When CdRh2O4 [Fd-3m] is calculated with r²SCAN, the elastic constant (C11) is 226 GPa, the elastic constant (C12) is 170 GPa and the elastic constant (C44) is 59.1 GPa. When Y₆GeSe₃S₂ [C2/m, no. 12] is calculated with r²SCAN, the unscreened plasma energy of free electrons is 4.23 eV, the least unscreened plasma energy over polarisations is 3.69 eV, the lowest plasmon is 1.93 eV, the width of clear window above plasmon is 0.00 eV, the sunlight absorbed by an opaque piece is 48 % and the daylight through a 10 nm film is 66 %.